At the HSE06 hybrid DFT level, a vacant O site with 2 N occupying 2 adjacent O sites, near the amorphous HfO2/amorphous In2O3 interface (1.3 Å from interface 1 on the amorphous In2O3 side) (remark: one site in one model; a metastable level; the glass itself may hold the carrier; a nearby site is lower; a lower state of another sort isn't counted; this method missed its lab check) shows a transition level above valence band of amorphous In2O3 (+4/+3) of 1.83 eV and a transition level above valence band of amorphous In2O3 (+3/+2) of 0.44 eV.
According to RPBE ΔSCF on r²SCAN+rVV10 geometries, a C atom (in C4H10AlO; bonded to 3 H and C; 2.8 Å above the adsorbate-free surface's top heavy atom) of reacted AlMe2(OiPr) (split into C4H10AlO (on Mo) and CH3 (on Mo)) on clean Mo(110) (surface coverage 0.89 nm⁻²) (remark: its lab check passed, but had no case like this; other products may be lower) has a core-level C 1s binding energy (from the Fermi level, calibrated to one measured line) of 284.76 eV.
According to r²SCAN+rVV10, zinc blende Ga0.75Sc0.25N with compensating vacancies on 2.08% of the cation sites and compensating vacancies on 2.08% of the N sites (stress-free, one quasi-random Ga35Sc12N47 cell) (remark: not checked against measurements) has an energy relative to the wurtzite phase of 66.0 meV per formula unit.
At the PBEsol + Boltzmann transport level, tetragonal WSi2 in I4/mmm (remark: the same calculation in r2SCAN missed its lab check) shows a phonon-limited resistivity at 373 K (along a) of 17.2 μΩ cm, a phonon-limited resistivity at 373 K (along c) of 11.5 μΩ cm and a phonon-limited resistivity at 373 K (averaged over directions) of 14.7 μΩ cm.
According to DD-PBE0 on HSE06 geometries, a nearest-neighbor H_{i}–P_{Si} pair in α-quartz SiO2 (charge -1, spin 1/2, about C1 symmetry, nucleus: Si with 4 O at 1.59 to 1.63 Å, 2.97 Å from the atom with the most spin) (remark: this charge is never the stable one) has a net spin on the atom (in its Voronoi cell) of 0.007 electrons.
According to DFT (PBEsol), polar orthorhombic (Pca21) Hf0.5Zr0.5O2 with Ti on 6.25% of the cation sites ((001) film at -1% biaxial strain, one quasi-random Hf15Zr15Ti2O64 cell) (remark: not checked against measurements) has a lattice constant a of 5.181 Å, a lattice constant b of 4.964 Å and a lattice constant c of 5.073 Å.
At the r²SCAN+rVV10 on rescaled PBEsol geometries level, Al(501) surface in Fm-3m (unreconstructed (100) vicinal) (remark: not checked against measurements) shows a work function of 4.34 eV. In the lab, Al (Fm-3m) shows a work function of 4.1 eV (typical value).
According to DFT (PBEsol), m-phase ZrO2 (P21/c) containing aluminum at 3.12% and tantalum at 3.12% of all cations (zero stress, one Zr30AlTaO64 special quasirandom structure (SQS)) (remark: not checked against measurements) has a shortest edge of the pseudocubic cell of 5.112 Å, a middle edge of the pseudocubic cell of 5.182 Å and a longest edge of the pseudocubic cell of 5.295 Å.